DFT results

compound; space group; system; functional; remark; result
3C-SiC; -; niobium substitutional on carbon, q = +1, Nb relaxed off-site, no electron–phonon scattering; HSE06 (partly with r2SCAN force constants) + T-matrix and Boltzmann transport; "the same calculation in r2SCAN missed its lab check on dopants that give free carriers; the defect's scattering is probably a little low; may not be converged in the phonon mesh; rough, as it's largely extrapolated to long waves; from a small supercell, whose images affect the defect strongly"; lattice thermal conductivity at 300 K (1e21 defects/cm³) 57.2 W/(m K)
C; Fd-3m; Mo on C's site, charge +1, 1 unpaired electron, no free-carrier scattering, 1e20 defects/cm³; HSE06 (partly with r2SCAN force constants) + T-matrix and Boltzmann transport; "the same calculation in r2SCAN missed its lab check on dopants that give free carriers; leaves out scattering by the defect's spin or reorientation; rough, as its electronic state depends on the k-points"; "lattice thermal conductivity at 300 K (with only the defect's mass change) 599 W/(m K); lattice thermal conductivity at 300 K (with only the defect's force-constant change) 427 W/(m K)"
wurtzite GaN; -; arsenic substitutional on gallium, neutral charge state, defect density 1×10²⁰ cm⁻³; PBEsol (partly with r2SCAN force constants) + T-matrix and Boltzmann transport; the same calculation in r2SCAN missed its lab check; "lattice thermal conductivity at 300 K (perpendicular to c) 107 W/(m K); lattice thermal conductivity at 300 K (along c) 89.9 W/(m K)"
zinc-blende GaP; F-43m; interstitial H, charge -1, no free-carrier scattering; PBEsol (partly with r2SCAN force constants) + T-matrix and Boltzmann transport; "the same calculation in r2SCAN missed its lab check on dopants that give free carriers; the defect's scattering is probably a little low; may not be converged in the phonon mesh"; "lattice thermal conductivity at 300 K (1e17 defects/cm³) 96.0 W/(m K); lattice thermal conductivity at 300 K (1e18 defects/cm³) 89.5 W/(m K); lattice thermal conductivity at 300 K (1e19 defects/cm³) 67.2 W/(m K); lattice thermal conductivity at 300 K (1e20 defects/cm³) 35.3 W/(m K); lattice thermal conductivity at 300 K (1e21 defects/cm³) 15.0 W/(m K)"